Computed values

Calculations on MoPdSe4 (P2_1/c) with SevenNet-0 (machine-learned potential) yield a formation energy from the elements of -0.3 eV atom⁻¹.